* Na2MnSi2O6 (Pnnm): r2SCAN+U E_hull 14 meV per atom, mass density 3.22 g/cm3
* C6H8F5NS (P-1): r2SCAN+rVV10 C 2p PDOS per atom integrated over occupied states 2.8, centre of gravity of the occupied C 2p states with respect to the top of the valence band -4.23 eV, H 1s PDOS per atom integrated over occupied states 0.6, centre of gravity of the occupied H 1s states with respect to the top of the valence band -5.12 eV, N 2p PDOS per atom integrated over occupied states 3.5, centre of gravity of the occupied N 2p states with respect to the top of the valence band -6.06 eV
* Li4BiScO6 (C2): DFT-r2SCAN hole effective mass at 8° from [101] 1.2 m₀, hole effective mass at 7° from [10−1] 4.5 m₀, effective mass of holes in the b direction 8.8 m₀
* Mg2CoWO6 (P21/c): DFT-HSE06 computed bandgap energy 3.56 eV
* Rb3PaNp2Te6 (C2/m): r2SCAN+rVV10 ρλ product along the least favorable axis 267 ×10⁻¹⁶ Ω m², degree of transport spin polarisation 100 %
* Ca2BrClF2 (P4mm): r2SCAN+rVV10 first-neighbor distance r(Ca–F) 2.31 Å, first-neighbor distance r(Ca–Cl) 2.92 Å, first-neighbor distance r(Ca–Br) 3.05 Å
* BaGa2TeO6 (C2/c): r2SCAN shifted to the HSE06 gap long-wavelength refractive index 1.87, ε_inf 3.50, real part of the complex refractive index at 589 nm 1.91, optical anisotropy Δn in the long-wavelength limit 0.109, birefringence at a wavelength of 589 nm 0.119, νd 30
* WNiPt2 (Pmmm): DFT-r2SCAN optical dielectric constant (real part, 633 nm) -0.41, imaginary part of the relative permittivity at 633 nm 36
* Mg3AgAu12 (P4/mmm): DFT-r2SCAN bulk modulus B 130 GPa
* BaAu2AlGe (P4/nmm): DFT-r2SCAN Ge 4s PDOS per atom integrated over occupied states 1.7, DOS-weighted average of E − EF over occupied Ge 4s states -8.29 eV, Ge 4p PDOS per atom integrated over occupied states 3.3, DOS-weighted average of E − EF over occupied Ge 4p states -2.79 eV
* ScTi2Ga2 (P4/mbm): DFT-r2SCAN magnitude of e²qQ/h at the Ti site 16.5 MHz, highest pure quadrupole resonance frequency of titanium 3.44 MHz, EFG Vzz (Ga) 4.72 ×10²¹ V/m², ηQ(Ga) 0.68, magnitude of e²qQ/h at the Ga site 19.5 MHz, highest pure quadrupole resonance frequency of gallium 10.5 MHz
* Ti3MoGa (Cmcm): DFT-r2SCAN Ti 3d PDOS per atom integrated over occupied states 2.9, DOS-weighted average of E − EF over occupied Ti 3d states -1.38 eV, Mo 4d PDOS per atom integrated over occupied states 5.5, DOS-weighted average of E − EF over occupied Mo 4d states -1.76 eV, Ga 4s PDOS per atom integrated over occupied states 1.1, DOS-weighted average of E − EF over occupied Ga 4s states -7.17 eV
* MgNi4Ag (F-43m): DFT-r2SCAN imaginary part of the interband dielectric function at 3 eV 11, imaginary part of the interband dielectric function at 5 eV 4.4
* FeAgZn2 (R-3m): DFT-r2SCAN ρλ product along the least favorable axis 32.9 ×10⁻¹⁶ Ω m²
* Sr3MnSi2O8 (P-3m1): r2SCAN+U first-neighbor distance r(Si–O) 1.59 Å, first-neighbor distance r(Mn–O) 2.15 Å, first-neighbor distance r(Sr–O) 2.30 Å
* Ba3Pt8Zn (R3m): DFT-r2SCAN computed electronic band gap Eg with SOC included 0.00 eV